Calculations on V2Se3 (P-1, no. 2) with PET-OMat-S (machine-learned potential) (remark: not the ground state; without LO-TO splitting) yield a highest zone-center phonon frequency of 337 cm⁻¹.